1. GeInSbSe4, sheet: DFT-PBE avg. NN distance r_NN 2.717 angstrom, out-of-plane distance between the outermost atoms 10.11 angstrom, lattice constant a 4.012 angstrom, lattice parameter b 7.008 angstrom, ⟨d⟩ from the In site to its 6 NNs 2.837 angstrom
2. ordered CsCl0.8I0.2 [P4/mmm]: PBE0@PBE calculated minimum direct band gap 5.785 eV